First-principles data

## rhombohedral MgPdF6 (magnesium palladium fluoride) (R-3, rhombohedral)
DFT-r2SCAN results
clamped-ion permittivity ε_∞ computed with the r2SCAN functional: 2.80

## cubic Ca3InTe4 (calcium indium telluride) (Pm-3m, cubic), (110) facet
DFT-r2SCAN results
surface energy: 0.47 J/m2

## orthorhombic CaN2O2Zr2 (Cmc21, orthorhombic)
DFT-HSE06 results
calculated band gap E_g: 2.53 eV

## Sr2TiTa2WO12 (P3)
HSE06, of the electrons alone, at long wavelengths results
birefringence δ: 0.301
refractive index (RI): 1.917

## cubic NiAlGe (nickel aluminum germanide) (F-43m, cubic)
DFT-r2SCAN results
blueshift of the highest-frequency Raman-active mode under 1% linear compression: 17.1 cm-1

## rhombohedral CdIn2TiO6 (cadmium indium titanium oxide) (R3, rhombohedral)
DFT-r2SCAN results
shear modulus μ: 67 GPa
elastic modulus: 178 GPa

## tetragonal AgHg2O12Sr2V3 (I41/acd, tetragonal)
DFT-HSE06 results
calculated minimum direct band gap: 3.39 eV

## Be2GeO4 (I-42d)
DFT-r2SCAN results
r2SCAN full-QHA average linear CTE at 300 K: 4.1 10⁻⁶/K
absolute ratio of negative- to positive-Grüneisen mode contributions to thermal expansion at 300 K, calculated with r²SCAN: 2 %
phonon thermal conductivity divided by linear expansion coefficient at 300 K from r2SCAN: 12.43 MW/m

## monoclinic La5Li3Nb2O26Ti6 (P2, monoclinic)
DFT-r2SCAN results
average volume per atom: 12.4 Å3/atom

## trigonal Li2InO (lithium indium oxide) (P-3m1, trigonal), (0001) facet
DFT-r2SCAN results
surface energy: 0.14 J/m2

## BiSc3Se6 (C2/m)
DFT-HSE06 results
average volume per atom: 26.6 Å3/atom

## bct-boron nitride
DFT-r2SCAN results
B_0: 368 GPa
experiment: BN (zincblende, F-43m): bulk modulus 382 GPa (angle-dispersive XRD)